| Crystal | Symmetry | Case | Method | Remark | Result |
|---|---|---|---|---|---|
| (100)-oriented Mg2ScZn surface | I4/mmm | 11.3 Å thick film | MACE-MPA-0 (machine-learned potential) | - | E_surf 1.0 J/m^2 |
| gallium orthotantalate (GaTaO4) | C2/m | (100) surface plane, 18.0 Å thick film | DFT (r2SCAN) | - | calculated direct gap Eg,dir 2.357 eV |
| (11-20)-oriented Ge3Si2C surface | P3m1 | 3.7 Å thick film | DFT (PBEsol) | - | mean nearest-neighbour (NN) spacing 2.099 angstrom; separation of the film's two opposite outermost atomic planes 2.950 angstrom; shortest interatomic distance d_min 1.866 angstrom |
| Zr4TiZn | P4/mmm | - | hybrid DFT (HSE06) | doubtful: it includes the strain energy of another functional's geometry | enthalpy of formation 0.0 eV/atom |
| (110)-oriented BaAu2 surface | I41/amd | 6.3 Å thick film | EV93 | - | work function Φ 2.4 eV |
| Ta2Ru5Rh | Amm2 | - | DFT (r2SCAN) | - | density 13.87 g/cc; mean nearest-neighbour (NN) spacing 2.685 angstrom; lattice parameter a 4.360 angstrom; cell parameter along the b axis 5.535 angstrom; unit-cell edge length c 9.622 angstrom; Rh–neighbour distance averaged over the 12 closest atoms 2.742 angstrom |
| Ca2Al2Se5 | P-3m1 | - | rev-vdW-DF2 | - | calculated max. energy gap near EF 0.704 eV; calculated HOMO-LUMO gap 0.704 eV |
| Ca3PtGa3Sn2 | P-62m | (10-10) surface, 6.2 Å film | v2-sregTM | - | electronic density of states near the Fermi level (within about 0.2 eV) 0.766 states/eV per atom |
| LaYAuZn | F-43m | neutral La antisite on the Au site, periodic cell with 32 atoms | DFT (PBEsol) | - | electronic density of states near the Fermi level (within about 0.4 eV) 0.970 states/eV per atom |
| Si3CGe2 | P3m1 | neutral Ge self-interstitial, 24-atom simulation cell, with respect to the elemental phases | PET-MAD-S 1.6 (machine-learned potential) | doubtful: the cells may differ in a second way, such as a distortion that only some of them made, so their differences needn't come from the stated change | energy of formation 1.4 eV |
| TlSbTeO6 | P312 | - | DFT (PBEsol) | - | enthalpy of formation -1.2 eV/atom |
| potassium calcium bromide (KCaBr3) | R-3 | (10-11) surface plane, 12.5 Å thick film | DFT (PBEsol) | - | conduction band minimum below the vacuum level 2.0 eV |
| BaCaF2 | R-3m | (10-10) surface, 7.5 Å film | DFT (r2SCAN) | - | mean nearest-neighbour (NN) spacing 2.287 angstrom; separation of the film's two opposite outermost atomic planes 6.917 angstrom; shortest interatomic distance d_min 2.120 angstrom |
| CoZnSnO4 | Imma | neutral Zn vacancy, 28-atom simulation cell, with respect to the elemental phases | r2SCAN+rVV10 | - | energy of formation 4.0 eV |
| Ti4Ni2O | Fd-3m | substitutional S impurity at the O site, site fraction 1/4 | DFT (r2SCAN) | - | electronic density of states near the Fermi level (within about 0.4 eV) 0.803 states/eV per atom; spin polarization ratio near the Fermi energy 25.24 %; maximum site-projected spin moment 0.486 μB |
| Pd5AuAs | P4/mmm | neutral Pd vacancy (11-fold site), 28-atom cell, from the pure elements | DFT (PBEsol) | - | energy of formation 1.2 eV |
| MgRhSi2 | Cmcm | - | HSEsol | - | electronic density of states near the Fermi level (within about 0.4 eV) 0.222 states/eV per atom |
| HfSHBr | R3m | - | LDA (VWN) | - | hole conductivity effective mass (directional harmonic mean) 0.875 m_e |
| Ti5Ta5W2 | C2/m | neutral Ti antisite on the Ta site (site 1 of 3), 36-atom simulation cell, with respect to the elemental phases | DFT (PBEsol) | - | energy of formation 0.2 eV |
| WMo2Se6 | Cm | - | r2SCAN+D3(BJ) | - | hole conductivity effective mass (directional harmonic mean) 0.859 m_e |
| wurtzite cadmium monoxide | - | - | DFT (PBEsol) | - | Voigt–Reuss–Hill shear modulus 16.11 GPa; Hill Young's modulus EH 45.91 GPa; elastic modulus C11 137.5 GPa; elastic modulus C12 105.2 GPa; elastic modulus C13 91.23 GPa; elastic modulus C33 101.6 GPa |
| Sc4TiAs5 | I4/m | - | DFT (r2SCAN) | - | average volume per atom 20 Å³ per atom |
| double perovskite strontium aluminum niobate | - | substitutional In impurity at the Sr site, site fraction 1/8 | DFT (PBEsol) | - | net spin magnetisation per cell 1 μB; maximum site-projected spin moment 0.423 μB |
| YbGa2Al2 | I4/mmm | neutral Ga vacancy, 25-atom simulation cell, with respect to the elemental phases | DFT (r2SCAN) | doubtful | energy of formation 0.8 eV |
| RaCd2P2 | P-3m1 | substitutional Ge impurity at the P site, site fraction 1/12 | DD-PBE0 | - | calculated HOMO-LUMO gap 0.000 eV |
| IrPt8 | I4/mmm | (110) surface, 17.6 Å film | r2SCAN+SOC | - | electronic density of states near the Fermi level (within about 0.2 eV) 1.521 states/eV per atom |
| (001)-oriented ScNbGe surface | P4/nmm | 22.1 Å thick film | DFT (LDA) | - | electronic density of states near the Fermi level (within about 0.2 eV) 0.944 states/eV per atom |
| (010)-oriented Sc3BiS6 surface | P21/m | 7.5 Å thick film | TM | doubtful: it includes the strain energy of another functional's geometry | E_surf 0.8 J/m^2 |
| Pt3Cu4 | R3m | (11-20) surface, 6.7 Å film | hybrid DFT (HSE06) | - | work function Φ 4.6 eV |
| (001)-oriented LiUN2 surface | I41/amd | 11.0 Å thick film | DFT (r2SCAN) | - | IP 2.1 eV |
| V4Rh4Co | I4/mmm | substitutional Au impurity at the Rh site, site fraction 1/12 | r2SCAN+SOC | doubtful: it includes the strain energy of another functional's geometry | substitutional energy 1.0 eV |
| (110)-oriented Zr2RuZn surface | P4/mmm | 4.6 Å thick film | r2SCAN+D3(BJ)-ATM | - | E_surf 2.0 J/m^2 |